r²SCAN gives LiPtH2 [P4/mmm] a calculated density of 9.65 g/cm3, an energy above the convex hull of competing phases of 22 meV atom⁻¹, a cohesive energy of 3.41 eV/atom and a density of states at the Fermi energy of 0.13 per eV per atom. r²SCAN gives C₂GeNb₂Zr [P6₃/mmc, No. 194] an E_form of -0.73 eV/atom. PBEsol, at 300 K with vibrations gives As₅Ge₂La₇ [Cmmm, No. 65] a V(300 K) from PBEsol including phonons of 28.36 Å³/atom. r2SCAN+rVV10 predicts that TlCuI2 [I-4m2] has an E_form of -0.43 eV/atom. r2SCAN+rVV10 predicts that TlSbO3 [P-31c] (remark: without LO-TO splitting) has a maximum zone-center phonon frequency (no LO-TO splitting) of 663 cm⁻¹. r²SCAN predicts that F₃NaSn [P6₃mc, No. 186] has an ε_inf of 2.38, a frequency of the lowest-lying optic mode at the zone centre of 71 cm⁻¹, a maximum zone-center phonon frequency with LO-TO splitting of 522 cm⁻¹ and an average frequency ω_avg of the polar lattice vibrations of 198 cm⁻¹. optB86b-vdW predicts that BrH₂NSn [Immm, No. 71] has a calculated density of 3.74 g/cm3. HSE gives foordite Nb₂O₆Sn a theoretical band-gap energy of 2.50 eV. Measurements on it find an optical gap of 2.3 eV (powder, diffuse reflectance).